Computed values

Calculations on iridium in an interstitial position (Ir_i) in m-hafnia (total magnetic moment 1 μB for q = 0 and 0 μB for q = -1, metastable configuration at q = -1) with HSE06 (remark: one charge is never the lowest (negative U); such values missed their lab check) yield a ΔE_rel at q = 0, initial geometry q = -1 of 1.28 eV, a Huang-Rhys parameter for charge state 0, from the relaxed geometry of charge state -1 of 44, an energy of the effective phonon mode at charge 0, 1D configuration coordinate for the 0/-1 transition of 25 meV, a ΔE_rel at q = -1, initial geometry q = 0 of 1.36 eV, a Huang-Rhys parameter for charge state -1, from the relaxed geometry of charge state 0 of 43 and an energy of the effective phonon mode at charge -1, 1D configuration coordinate for the 0/-1 transition of 27 meV.